Relaxed structures from a DFT study of Te on Ge's site at the perfect screw dislocation in Ge (Fd-3m)

They can include metastable forms and reference structures, such as a clean host or a free molecule. Learned potentials proposed many of the starting structures, and made any amorphous part.

The defect in the dipole's cell (Ge575Te), relaxed in r2SCAN:
576
Lattice="21.2816 -19.7002 2.0054 20.7081 19.7002 -2.014 0 0 16.0607" pbc="T T T"
Ge 30.178 10.264 -1.016
Ge 27.842 9.5 -0.792
Ge 13.868 6.901 -0.653
Ge 13.874 9.359 -0.711
Ge 25.488 6.316 -0.645
Ge 16.189 10.208 -0.579
Ge 23.172 10.305 -0.588
Ge 25.49 13.598 -0.615
Ge 18.551 6.146 -0.495
Ge 20.863 6.996 -0.497
Ge 20.856 9.456 -0.532
Ge 16.188 12.669 -0.54
Ge 23.166 12.763 -0.524
Ge 18.502 13.513 -0.471
Ge 18.58 3.689 -0.356
Ge 18.478 15.971 -0.333
Ge 20.783 16.827 -0.316
Ge 20.715 19.282 -0.058
Ge 16.449 0.382 -0.035
Ge 40.807 0.408 0.002
Ge 14.192 -0.475 0.051
Ge 5.838 0.472 0.085
Ge 30.083 0.572 0.293
Ge 25.77 -3.661 0.427
Ge 14.121 -2.937 0.375
Ge 5.714 2.919 0.376
Ge 36.07 3.628 0.39
Ge 33.756 2.758 0.507
Ge 8.048 3.665 0.634
Ge 11.832 -6.291 0.744
Ge 11.842 -3.873 0.667
Ge 28.061 -2.78 0.749
Ge 8.048 6.143 0.743
Ge 30.47 -6.994 0.919
Ge 31.367 6.992 0.86
Ge 31.367 9.449 0.94
Ge 30.472 -9.457 0.978
Ge 10.366 9.403 1.037
Ge 9.478 -6.978 1.077
Ge 10.365 6.939 1.106
Ge 29.012 6.319 1.189
Ge 32.78 -6.173 1.257
Ge 29.022 3.903 1.255
Ge 12.7 10.187 1.253
Ge 26.679 10.301 1.271
Ge 26.677 12.768 1.339
Ge 32.782 -3.694 1.373
Ge 7.067 -2.772 1.437
Ge 12.753 2.796 1.408
Ge 26.629 3.324 1.399
Ge 15.051 6.107 1.402
Ge 24.345 7.044 1.422
Ge 17.362 9.406 1.444
Ge 24.345 9.499 1.404
Ge 15.07 3.646 1.55
Ge 22.035 6.189 1.519
Ge 17.369 6.948 1.488
Ge 19.677 10.252 1.479
Ge 19.668 12.71 1.529
Ge 15.014 13.484 1.458
Ge 21.981 13.556 1.511
Ge 4.752 -3.636 1.559
Ge 35.11 -2.939 1.607
Ge 10.756 -0.567 1.674
Ge 19.751 2.866 1.687
Ge 22.052 3.729 1.654
Ge 21.949 16.011 1.661
Ge 34.975 -0.49 1.884
Te 26.597 0.713 1.865
Ge 17.54 -0.45 2.035
Ge 24.215 -0.45 1.964
Ge 2.289 0.44 1.987
Ge 12.973 0.369 1.966
Ge 19.837 0.413 1.978
Ge 37.294 0.376 1.986
Ge 6.975 -0.339 2.116
Ge 20.035 -16.838 2.271
Ge 22.341 -15.985 2.296
Ge 22.259 -3.685 2.325
Ge 17.601 -2.907 2.282
Ge 37.249 2.825 2.348
Ge 22.318 -13.528 2.435
Ge 19.965 -6.995 2.446
Ge 15.293 -3.752 2.385
Ge 24.6 -2.882 2.397
Ge 4.542 3.737 2.39
Ge 17.655 -12.762 2.473
Ge 24.633 -12.692 2.517
Ge 17.651 -10.3 2.528
Ge 19.97 -9.457 2.488
Ge 15.308 -6.208 2.525
Ge 22.283 -6.152 2.468
Ge 15.334 -13.605 2.562
Ge 24.634 -10.233 2.557
Ge 10.629 -2.891 2.613
Ge 32.515 3.617 2.629
Ge 12.994 -9.488 2.73
Ge 26.952 -9.398 2.705
Ge 12.995 -7.039 2.739
Ge 26.966 -6.944 2.653
Ge 29.353 -3.749 2.83
Ge 9.201 3.004 2.769
Ge 32.534 6.095 2.788
Ge 29.315 -6.197 2.887
Ge 30.018 0.526 2.947
Ge 30.18 10.273 3.008
Ge 9.104 0.595 3.051
Ge 8.303 -6.125 3.158
Ge 30.157 2.948 3.192
Ge 11.551 6.106 3.185
Ge 33.985 -7.06 3.259
Ge 8.318 -3.651 3.281
Ge 11.554 3.637 3.321
Ge 27.849 7.036 3.267
Ge 13.866 9.394 3.313
Ge 27.847 9.494 3.259
Ge 31.644 -2.933 3.424
Ge 25.515 6.251 3.433
Ge 13.873 6.929 3.371
Ge 16.19 10.217 3.438
Ge 23.168 10.293 3.432
Ge 25.484 13.584 3.389
Ge 18.542 6.137 3.519
Ge 20.857 6.988 3.52
Ge 20.851 9.447 3.483
Ge 16.182 12.675 3.476
Ge 23.163 12.751 3.49
Ge 18.496 13.521 3.547
Ge 36.289 -3.757 3.606
Ge 3.546 -2.834 3.629
Ge 16.26 2.82 3.616
Ge 25.521 3.798 3.554
Ge 38.593 -2.909 3.699
Ge 23.227 2.911 3.676
Ge 18.57 3.677 3.659
Ge 18.472 15.981 3.689
Ge 20.776 16.833 3.706
Ge 27.973 -0.709 3.833
Ge 38.531 -0.452 3.936
Ge 3.378 -0.391 3.984
Ge 20.997 -0.419 4.018
Ge 16.309 0.374 3.988
Ge 33.946 0.359 4.018
Ge 40.831 0.404 3.987
Ge 23.28 0.457 4.014
Ge 20.691 19.285 3.986
Ge 13.99 -0.489 4.101
Ge 5.637 0.458 4.068
Ge 23.518 -16.808 4.276
Ge 18.855 -16.028 4.314
Ge 18.769 -3.731 4.307
Ge 21.075 -2.875 4.293
Ge 31.729 -0.589 4.31
Ge 18.794 -6.19 4.446
Ge 14.117 -2.937 4.39
Ge 5.711 2.919 4.394
Ge 36.051 3.642 4.417
Ge 18.829 -13.568 4.459
Ge 25.806 -13.509 4.528
Ge 21.146 -12.725 4.453
Ge 21.14 -10.265 4.499
Ge 23.459 -9.429 4.549
Ge 16.478 -7.03 4.519
Ge 23.459 -6.968 4.503
Ge 25.814 -3.681 4.488
Ge 33.728 2.793 4.549
Ge 14.157 -12.794 4.618
Ge 16.479 -9.491 4.551
Ge 25.783 -6.143 4.616
Ge 11.784 -3.686 4.643
Ge 28.129 -12.699 4.708
Ge 14.162 -10.336 4.687
Ge 28.135 -10.244 4.731
Ge 11.786 -6.164 4.746
Ge 7.991 3.853 4.692
Ge 28.181 -2.967 4.781
Ge 8.002 6.271 4.778
Ge 31.354 6.945 4.866
Ge 31.356 9.414 4.95
Ge 30.472 -9.487 5.005
Ge 30.485 -7.037 4.961
Ge 9.47 -6.962 5.105
Ge 10.36 6.948 5.122
Ge 10.374 9.403 5.066
Ge 29.039 6.143 5.219
Ge 32.833 -6.316 5.264
Ge 29.033 3.66 5.315
Ge 12.7 10.198 5.304
Ge 26.66 10.323 5.287
Ge 32.869 -3.896 5.352
Ge 7.076 -2.815 5.419
Ge 15.049 6.09 5.417
Ge 24.34 9.492 5.425
Ge 26.659 12.778 5.359
Ge 12.762 2.758 5.457
Ge 26.722 2.852 5.51
Ge 22.03 6.181 5.534
Ge 17.367 6.941 5.505
Ge 24.34 7.035 5.452
Ge 17.361 9.403 5.459
Ge 19.679 10.25 5.493
Ge 19.672 12.711 5.541
Ge 15.02 13.483 5.486
Ge 21.987 13.56 5.524
Ge 4.756 -3.657 5.561
Ge 35.131 -2.944 5.625
Ge 15.078 3.623 5.57
Ge 9.072 0.547 5.692
Ge 19.748 2.864 5.7
Ge 22.054 3.721 5.669
Ge 21.96 16.019 5.672
Ge 26.876 0.38 5.793
Ge 35.18 -0.479 5.928
Ge 17.534 -0.457 5.999
Ge 6.855 -0.389 5.981
Ge 24.538 -0.407 6.002
Ge 19.815 0.409 5.968
Ge 37.437 0.376 6.006
Ge 12.855 0.325 6.131
Ge 2.285 0.437 6.055
Ge 20.04 -16.843 6.28
Ge 22.347 -15.996 6.307
Ge 22.255 -3.697 6.333
Ge 17.591 -2.911 6.287
Ge 22.323 -13.538 6.449
Ge 15.286 -3.761 6.403
Ge 24.57 -2.855 6.391
Ge 37.266 2.82 6.35
Ge 4.538 3.736 6.404
Ge 17.653 -12.757 6.492
Ge 24.638 -12.701 6.533
Ge 17.649 -10.297 6.545
Ge 19.968 -9.457 6.506
Ge 19.962 -6.998 6.465
Ge 15.304 -6.219 6.531
Ge 22.279 -6.156 6.48
Ge 15.334 -13.598 6.589
Ge 24.632 -10.245 6.572
Ge 9.202 2.868 6.637
Ge 12.979 -9.498 6.713
Ge 26.96 -9.444 6.718
Ge 12.981 -7.037 6.702
Ge 26.961 -6.985 6.669
Ge 32.501 3.63 6.69
Ge 29.362 -3.82 6.835
Ge 10.63 -3.022 6.777
Ge 32.521 6.107 6.815
Ge 29.307 -6.251 6.928
Ge 31.714 -0.642 6.954
Ge 30.173 10.25 7.015
Ge 10.727 -0.614 7.064
Ge 8.281 -6.123 7.184
Ge 11.53 6.098 7.199
Ge 27.834 7.026 7.224
Ge 27.838 9.479 7.24
Ge 33.986 -7.046 7.331
Ge 8.279 -3.655 7.33
Ge 31.67 -3.056 7.285
Ge 30.19 2.862 7.349
Ge 11.512 3.627 7.309
Ge 13.875 9.355 7.325
Ge 25.526 6.175 7.42
Ge 13.867 6.898 7.381
Ge 23.17 10.303 7.447
Ge 25.488 13.597 7.416
Ge 25.541 3.705 7.52
Ge 18.55 6.143 7.536
Ge 20.864 6.991 7.536
Ge 20.855 9.451 7.499
Ge 16.189 10.208 7.454
Ge 16.189 12.668 7.494
Ge 23.165 12.762 7.508
Ge 36.292 -3.76 7.626
Ge 3.566 -2.837 7.635
Ge 16.279 2.826 7.641
Ge 18.501 13.515 7.561
Ge 38.59 -2.906 7.73
Ge 23.227 2.887 7.684
Ge 18.583 3.686 7.677
Ge 18.48 15.973 7.703
Ge 20.782 16.834 7.716
Ge 33.841 0.309 7.881
Ge 23.282 0.429 7.937
Ge 38.528 -0.453 8.004
Ge 3.518 -0.389 8.006
Ge 20.982 -0.426 8.002
Ge 27.856 -0.424 7.98
Ge 16.447 0.38 7.996
Ge 40.809 0.411 8.03
Ge 20.714 19.287 7.972
Ge 14.19 -0.476 8.081
Ge 5.837 0.471 8.117
Ge 23.511 -16.806 8.302
Ge 18.863 -16.02 8.322
Ge 18.76 -3.728 8.318
Ge 21.067 -2.879 8.296
Ge 30.058 0.537 8.304
Ge 14.119 -2.94 8.405
Ge 5.713 2.918 8.408
Ge 36.066 3.622 8.421
Ge 18.836 -13.563 8.47
Ge 21.151 -12.722 8.463
Ge 21.143 -10.264 8.512
Ge 16.468 -7.031 8.536
Ge 23.456 -6.966 8.514
Ge 18.784 -6.188 8.459
Ge 25.77 -3.674 8.462
Ge 33.751 2.751 8.538
Ge 25.808 -13.508 8.554
Ge 14.145 -12.777 8.637
Ge 16.473 -9.491 8.568
Ge 23.461 -9.425 8.561
Ge 25.778 -6.136 8.62
Ge 28.097 -2.843 8.637
Ge 14.145 -10.308 8.701
Ge 11.839 -3.878 8.697
Ge 8.047 3.663 8.667
Ge 28.123 -12.679 8.779
Ge 28.131 -10.229 8.783
Ge 11.829 -6.297 8.774
Ge 8.048 6.14 8.779
Ge 31.35 6.97 8.892
Ge 30.477 -9.488 9.038
Ge 30.488 -7.037 8.989
Ge 31.359 9.431 8.971
Ge 9.475 -6.988 9.108
Ge 10.369 9.396 9.09
Ge 28.996 6.275 9.219
Ge 10.365 6.933 9.151
Ge 32.792 -6.19 9.295
Ge 28.983 3.853 9.291
Ge 12.702 10.183 9.29
Ge 26.677 10.294 9.298
Ge 32.804 -3.709 9.409
Ge 12.753 2.792 9.44
Ge 15.051 6.104 9.434
Ge 24.356 7.015 9.435
Ge 24.349 9.478 9.424
Ge 26.676 12.762 9.367
Ge 7.067 -2.773 9.467
Ge 26.704 2.909 9.547
Ge 22.04 6.173 9.545
Ge 17.367 6.947 9.517
Ge 17.362 9.406 9.474
Ge 19.676 10.253 9.507
Ge 15.017 13.482 9.493
Ge 21.977 13.566 9.537
Ge 4.751 -3.636 9.59
Ge 35.125 -2.943 9.644
Ge 15.069 3.643 9.579
Ge 19.668 12.711 9.559
Ge 10.755 -0.569 9.704
Ge 19.757 2.859 9.716
Ge 22.062 3.712 9.676
Ge 21.949 16.019 9.69
Ge 34.985 -0.492 9.912
Ge 26.635 0.442 9.894
Ge 24.377 -0.404 10.008
Ge 2.29 0.443 10.017
Ge 12.972 0.366 9.997
Ge 19.84 0.405 10.002
Ge 37.301 0.376 10.016
Ge 17.541 -0.454 10.063
Ge 6.974 -0.341 10.147
Ge 20.034 -16.835 10.298
Ge 22.342 -15.983 10.325
Ge 22.244 -3.701 10.342
Ge 17.598 -2.911 10.311
Ge 15.291 -3.756 10.415
Ge 24.551 -2.848 10.391
Ge 37.254 2.825 10.377
Ge 4.542 3.741 10.421
Ge 22.319 -13.525 10.465
Ge 17.653 -12.765 10.503
Ge 24.635 -12.687 10.548
Ge 19.966 -9.461 10.518
Ge 19.958 -7.002 10.476
Ge 22.273 -6.158 10.493
Ge 15.332 -13.609 10.591
Ge 17.647 -10.304 10.558
Ge 24.635 -10.226 10.587
Ge 15.304 -6.213 10.554
Ge 10.629 -2.894 10.643
Ge 26.954 -9.386 10.737
Ge 26.963 -6.928 10.68
Ge 32.545 3.639 10.673
Ge 12.986 -9.497 10.76
Ge 12.991 -7.047 10.769
Ge 29.311 -3.656 10.793
Ge 9.202 3.002 10.8
Ge 32.544 6.11 10.819
Ge 29.3 -6.133 10.898
Ge 30.092 0.589 10.949
Ge 30.178 10.27 11.035
Ge 9.104 0.593 11.081
Ge 8.302 -6.129 11.186
Ge 30.192 3.001 11.216
Ge 11.555 6.097 11.219
Ge 33.988 -7.063 11.298
Ge 8.318 -3.655 11.31
Ge 27.843 7.028 11.287
Ge 13.869 9.393 11.347
Ge 27.846 9.488 11.284
Ge 31.628 -2.904 11.423
Ge 11.555 3.631 11.355
Ge 25.516 6.224 11.442
Ge 13.875 6.927 11.403
Ge 23.163 10.306 11.438
Ge 25.485 13.585 11.415
Ge 25.525 3.766 11.532
Ge 18.542 6.137 11.544
Ge 20.856 6.988 11.538
Ge 20.852 9.447 11.507
Ge 16.192 10.216 11.469
Ge 16.184 12.674 11.51
Ge 23.162 12.76 11.507
Ge 36.288 -3.76 11.646
Ge 16.259 2.817 11.643
Ge 18.496 13.522 11.578
Ge 38.592 -2.908 11.735
Ge 3.547 -2.831 11.659
Ge 23.23 2.901 11.705
Ge 18.566 3.677 11.68
Ge 18.473 15.982 11.722
Ge 20.777 16.835 11.738
Ge 27.957 -0.347 11.869
Ge 38.533 -0.45 11.968
Ge 3.378 -0.388 12.014
Ge 21.001 -0.419 12.041
Ge 16.307 0.371 12.014
Ge 23.282 0.446 11.996
Ge 33.963 0.369 12.044
Ge 40.833 0.407 12.019
Ge 20.691 19.287 12.018
Ge 13.99 -0.493 12.13
Ge 5.637 0.46 12.098
Ge 23.519 -16.804 12.306
Ge 18.859 -16.024 12.343
Ge 18.769 -3.73 12.336
Ge 21.075 -2.874 12.314
Ge 31.748 -0.572 12.333
Ge 14.118 -2.939 12.42
Ge 5.712 2.922 12.423
Ge 36.068 3.648 12.448
Ge 18.832 -13.564 12.489
Ge 21.149 -12.719 12.484
Ge 21.143 -10.258 12.529
Ge 16.479 -7.028 12.55
Ge 23.46 -6.952 12.529
Ge 18.794 -6.189 12.476
Ge 25.757 -3.637 12.471
Ge 25.807 -13.502 12.559
Ge 14.165 -12.786 12.647
Ge 16.481 -9.488 12.581
Ge 23.463 -9.416 12.578
Ge 25.781 -6.107 12.637
Ge 28.068 -2.763 12.647
Ge 33.751 2.801 12.584
Ge 28.13 -12.69 12.739
Ge 14.165 -10.331 12.717
Ge 11.784 -3.687 12.674
Ge 7.992 3.855 12.721
Ge 28.133 -10.232 12.761
Ge 11.785 -6.166 12.776
Ge 8.003 6.274 12.805
Ge 31.362 6.959 12.896
Ge 30.458 -9.442 13.033
Ge 30.463 -6.973 12.983
Ge 31.36 9.425 12.979
Ge 9.47 -6.964 13.134
Ge 10.36 6.957 13.144
Ge 10.37 9.417 13.081
Ge 29.044 6.168 13.245
Ge 32.824 -6.299 13.289
Ge 29.045 3.691 13.343
Ge 12.696 10.207 13.329
Ge 26.661 10.329 13.31
Ge 32.824 -3.878 13.377
Ge 7.078 -2.814 13.447
Ge 15.052 6.089 13.446
Ge 24.319 7.082 13.425
Ge 24.331 9.524 13.428
Ge 26.661 12.782 13.386
Ge 12.766 2.753 13.486
Ge 26.697 2.977 13.541
Ge 17.369 6.94 13.533
Ge 17.364 9.402 13.488
Ge 19.682 10.25 13.52
Ge 15.015 13.486 13.514
Ge 4.759 -3.656 13.589
Ge 15.08 3.622 13.599
Ge 22.024 6.194 13.555
Ge 19.674 12.71 13.569
Ge 21.99 13.559 13.55
Ge 35.105 -2.941 13.65
Ge 9.074 0.548 13.722
Ge 19.737 2.869 13.722
Ge 22.036 3.733 13.674
Ge 21.963 16.018 13.701
Ge 26.794 0.538 13.857
Ge 17.53 -0.456 14.026
Ge 35.181 -0.476 13.959
Ge 6.857 -0.387 14.01
Ge 24.507 -0.39 14.007
Ge 19.807 0.413 13.982
Ge 37.439 0.378 14.038
Ge 2.285 0.439 14.086
Ge 12.857 0.322 14.161
Ge 20.043 -16.84 14.311
Ge 22.35 -15.991 14.337
Ge 17.595 -2.909 14.318
Ge 15.289 -3.759 14.435
Ge 22.254 -3.683 14.363
Ge 24.568 -2.836 14.42
Ge 37.274 2.823 14.383
Ge 4.539 3.739 14.433
Ge 22.326 -13.532 14.479
Ge 17.658 -12.752 14.522
Ge 19.972 -9.45 14.537
Ge 19.967 -6.99 14.495
Ge 22.285 -6.145 14.512
Ge 15.34 -13.592 14.619
Ge 24.642 -12.69 14.563
Ge 17.653 -10.292 14.575
Ge 24.636 -10.231 14.602
Ge 15.306 -6.216 14.562
Ge 12.983 -9.492 14.743
Ge 26.963 -9.419 14.745
Ge 12.983 -7.032 14.733
Ge 26.959 -6.952 14.687
Ge 9.203 2.87 14.665
Ge 32.516 3.643 14.716
Ge 29.247 -3.623 14.845
Ge 10.632 -3.02 14.807
Ge 32.528 6.12 14.843
Ge 29.273 -6.112 14.923
Ge 31.719 -0.619 14.977
Ge 10.728 -0.613 15.094
Ge 8.282 -6.12 15.212
Ge 11.531 6.101 15.22
Ge 31.623 -3.026 15.309
Ge 11.514 3.629 15.333
Ge 27.838 7.053 15.251
Ge 33.977 -7.035 15.358
Ge 8.28 -3.652 15.359
Ge 30.203 2.885 15.371
Ge 25.444 3.889 15.444
Ge 36.277 -3.757 15.651
Ge 3.569 -2.837 15.664
Ge 16.278 2.827 15.672
Ge 23.195 2.931 15.703
Ge 38.581 -2.907 15.757
Ge 27.903 -0.414 15.906
Ge 33.846 0.323 15.909
Ge 23.25 0.465 15.924
Ge 38.525 -0.454 16.036
Ge 3.519 -0.389 16.036
Ge 20.958 -0.413 16.026
Ge 23.512 -16.804 16.332
Ge 21.076 -2.867 16.332
Ge 18.87 -16.018 16.355
Ge 18.767 -3.721 16.351
Ge 18.839 -13.561 16.501
Ge 21.153 -12.718 16.495
Ge 21.146 -10.259 16.542
Ge 23.462 -6.956 16.547
Ge 18.79 -6.182 16.491
Ge 25.809 -13.504 16.582
Ge 16.478 -9.485 16.598
Ge 23.464 -9.418 16.594
Ge 16.473 -7.025 16.567
Ge 14.152 -12.769 16.667
Ge 14.15 -10.301 16.731
Ge 25.786 -6.128 16.655
Ge 28.124 -12.672 16.804
Ge 28.132 -10.22 16.804
